DFT results

With r²SCAN, we obtain for Hf$_{6}$RuRh [I4/mmm] a bulk modulus of 136 GPa. Calculations on TiRe$_{3}$S$_{4}$Se$_{4}$ [P3m1] with rVV10 yield a bulk modulus of 40 GPa. With Stillinger-Weber (force field), we obtain for Hg$_{6}$TeS$_{5}$ [P31m] a bulk modulus of 63 GPa. Calculations on NaAu$_{3}$ZrTe$_{4}$ [P$\bar{4}$2m] with PBEsol yield a bulk modulus of 49 GPa. Calculations on Mg$_{2}$Zr$_{2}$Sc [I4/mmm] with PBEsol yield a bulk modulus of 64 GPa. Calculations on SnMg$_{2}$F$_{6}$ [P$\bar{6}$2m] with SevenNet-0 (machine-learned potential) yield a bulk modulus of 58 GPa. With PBEsol, we obtain for ordered ZrPtSi$_{0.25}$Ge$_{0.75}$ [Pm] a bulk modulus of 190 GPa. With MACE-MPA-0 (machine-learned potential), we obtain for Cd$_{3}$Y$_{4}$Fe$_{2}$ [P2/m] a bulk modulus of 51 GPa. Calculations on BaPt$_{2}$P [I4$_{1}$/amd] with PBEsol yield a bulk modulus of 95 GPa. With MACE-MPA-0 (machine-learned potential), we obtain for AgCuIn$_{2}$Se$_{4}$ [I$\bar{4}$2m] a bulk modulus of 46 GPa. With PET-OMat-S (machine-learned potential), we obtain for Cu$_{3}$IrCd$_{8}$ [Pm$\bar{3}$m] (on the lattice of Cu3IrIn8) a bulk modulus of 58 GPa. Calculations on Nb$_{2}$Mo$_{5}$ [C2/m] with r²SCAN yield a bulk modulus of 244 GPa. Calculations on C$_{7}$H$_{8}$N$_{4}$O [P2$_{1}$] with rVV10 yield a bulk modulus of 14 GPa. With r2SCAN+rVV10, we obtain for MnGeCl$_{4}$ [C2/m] a bulk modulus of 23 GPa. With r²SCAN, we obtain for Al$_{2}$TiN$_{3}$ [Cmmm] (on the lattice of Sc2TiN3) a bulk modulus of 110 GPa. With PBEsol, we obtain for Ag8Ni [I4/mmm] a bulk modulus of 127 GPa. Calculations on Nb$_{3}$VCr$_{2}$Co$_{2}$ [Cmmm] with PBEsol yield a bulk modulus of 226 GPa. Calculations on SrCd$_{2}$P$_{2}$ [P$\bar{3}$m1] with PBEsol yield a bulk modulus of 61 GPa. With PET-OMat-S (machine-learned potential), we obtain for SnGe4SiN8 [I-4] a bulk modulus of 178 GPa. With MACE-MPA-0 (machine-learned potential), we obtain for FePtO$_{3}$ [R$\bar{3}$] (remark: not the ground state) a bulk modulus of 169 GPa. With PBEsol, we obtain for PtAuSn6 [R-3] a bulk modulus of 69 GPa. Calculations on In$_{3}$Ga$_{3}$Sb$_{2}$As$_{4}$ [P3m1] with vdW-DF2 yield a bulk modulus of 35 GPa. Calculations on ordered In$_{0.8}$Ga$_{0.2}$As [I$\bar{4}$] with PET-OMat-S (machine-learned potential) yield a bulk modulus of 50 GPa. Calculations on Ba$_{3}$ZnAs$_{2}$O [P4/mmm] with SevenNet-l3i5 (machine-learned potential) yield a bulk modulus of 25 GPa.